First-principles data

LuScSb (P4/nmm) by r²SCAN+rVV10 → spin polarization of the current (negative for minority spin) 3 %, RMS Fermi velocity vF,rms 4.16 10⁵ m/s, ωp,min over all directions 1.79 eV, product of bulk resistivity and electron mean free path 21.2 10⁻¹⁶ Ω m², (ρλ)_min (best transport axis) 16.1 10⁻¹⁶ Ω m², worst-axis ρλ product 59.7 10⁻¹⁶ Ω m²
Li3SrNi3N3 (Pmm2) by r²SCAN+rVV10 → spin polarization of the current (negative for minority spin) 0.0 %, RMS Fermi velocity vF,rms 6.14 10⁵ m/s, ωp,min over all directions 0.90 eV, product of bulk resistivity and electron mean free path 12.1 10⁻¹⁶ Ω m², (ρλ)_min (best transport axis) 4.2 10⁻¹⁶ Ω m², worst-axis ρλ product 364.8 10⁻¹⁶ Ω m²
AlGe2Y5 (Cmcm) by r²SCAN → spin polarization of the current (negative for minority spin) 0.0 %, ωp,min over all directions 0.85 eV, maximum plasma frequency over all directions 1.05 eV, product of bulk resistivity and electron mean free path 76.7 10⁻¹⁶ Ω m², (ρλ)_min (best transport axis) 68.5 10⁻¹⁶ Ω m², worst-axis ρλ product 89.6 10⁻¹⁶ Ω m²
Pt2Ga3 (P-3m1) by r²SCAN → spin polarization of the current (negative for minority spin) 0.0 %